{"compound": "intermetallic Mg3PtPd", "system": "slab model of the (001) surface, about 9 Å thick ({110} on the underlying tetragonal axes), with Ag for the outermost Mg", "method": "PBEsol", "density of states within about 0.2 eV of the Fermi level [states/eV per atom]": 0.330}
{"compound": "intermetallic Sr2RhGa", "space_group": "No. 160", "system": "(11-20)-oriented surface, 8.6 Å film", "method": "r²SCAN", "remark": "doubtful", "density of states within about 0.2 eV of the Fermi level [states/eV per atom]": 0.585}
{"compound": "RuRhCoAl3", "space_group": "P3m1", "system": "(11-20) surface, 4.1 Å film", "method": "r²SCAN+rVV10", "density of states within about 0.2 eV of the Fermi level [states/eV per atom]": 0.601, "spin polarisation near the Fermi level [%]": -15.66, "largest spin moment on one atom [μB]": 1.877}
{"compound": "intermetallic Au5Cu2", "space_group": "No. 15", "system": "(001)-oriented surface, 10.9 Å film", "method": "r²SCAN", "remark": "doubtful: the cells may differ in a second way, such as a distortion that only some of them made, so their differences needn't come from the stated change", "density of states within about 0.2 eV of the Fermi level [states/eV per atom]": 0.265}
{"compound": "IrRhAl4", "space_group": "C2/m", "system": "(010) surface, 5.4 Å film", "method": "r²SCAN", "remark": "doubtful", "density of states within about 0.2 eV of the Fermi level [states/eV per atom]": 0.577}
{"compound": "intermetallic PdAu4In", "space_group": "No. 12", "method": "LDA", "density of states within about 0.2 eV of the Fermi level [states/eV per atom]": 0.304}
{"compound": "intermetallic NiAuIn4", "space_group": "No. 123", "system": "(101)-oriented surface, 14.6 Å film", "method": "r²SCAN+rVV10", "density of states within about 0.2 eV of the Fermi level [states/eV per atom]": 0.422}
{"compound": "TiCo3Al2", "space_group": "P4/mmm", "method": "TM", "density of states within about 0.2 eV of the Fermi level [states/eV per atom]": 0.429, "spin polarisation near the Fermi level [%]": 74.55, "largest spin moment on one atom [μB]": 0.528}
{"compound": "CaNiCN", "space_group": "No. 129", "system": "(100)-oriented surface, 8.6 Å film", "method": "TM", "density of states within about 0.2 eV of the Fermi level [states/eV per atom]": 0.458}
{"compound": "zirconium niobium tungsten nitride (ZrNb2WN4)", "space_group": "No. 156", "system": "(11-20)-oriented surface, 5.9 Å film", "method": "optPBE-vdW", "density of states within about 0.2 eV of the Fermi level [states/eV per atom]": 0.609}
{"compound": "intermetallic CoNi5", "space_group": "No. 65", "method": "optB88-vdW", "density of states within about 0.2 eV of the Fermi level [states/eV per atom]": 1.379, "spin polarisation near the Fermi level [%]": -77.83, "largest spin moment on one atom [μB]": 1.645}
{"compound": "CaPtAl4", "space_group": "Cmcm", "system": "(110) surface, 8.1 Å film", "method": "vdW-DF-cx", "density of states within about 0.2 eV of the Fermi level [states/eV per atom]": 0.446}
{"compound": "iron cobalt nickel silicide (Fe2Co5Ni2Si)", "space_group": "No. 123", "system": "(110)-oriented surface, 5.2 Å film", "method": "PBEsol", "density of states within about 0.2 eV of the Fermi level [states/eV per atom]": 1.247, "spin polarisation near the Fermi level [%]": -62.36, "largest spin moment on one atom [μB]": 2.831}
{"compound": "gold chromium telluride (AuCrTe2)", "space_group": "No. 166", "method": "OFR2", "density of states within about 0.2 eV of the Fermi level [states/eV per atom]": 0.106, "spin polarisation near the Fermi level [%]": 83.13, "largest spin moment on one atom [μB]": 3.122}
{"compound": "tin selenide (Sn3Se4)", "space_group": "No. 166", "method": "rVV10", "density of states within about 0.2 eV of the Fermi level [states/eV per atom]": 0.584}
{"compound": "intermetallic Pt4Cu3Sn", "space_group": "No. 139", "method": "BEEF-vdW", "density of states within about 0.2 eV of the Fermi level [states/eV per atom]": 0.334}